First-principles data

Al₃GaInP₅ [Imm2] by PBE+D4 -> mean atomic volume 21 Å^3/atom
delafossite AgScO₂ by r2SCAN -> mean atomic volume 14 Å^3/atom
In₃BP₂As₂ [Cm] by GFN1-xTB (tight binding) -> mean atomic volume 23 Å^3/atom
AlCu2InO4 [P-3m1] by PBEsol -> mean atomic volume 12 Å^3/atom
AlInCdO₄ [R3m] by PBE -> mean atomic volume 13 Å^3/atom
AuNi [P6̄m2] by MACE-MPA-0 (machine-learned potential) -> mean atomic volume 15 Å^3/atom
NiPt₂Fe [P6̄m2] by PBEsol -> mean atomic volume 13 Å^3/atom
NbTaSc₂O₈ [P2], 50% unlike-species pairs, P2 ordering by MACE-MPA-0 (machine-learned potential) -> mean atomic volume 12 Å^3/atom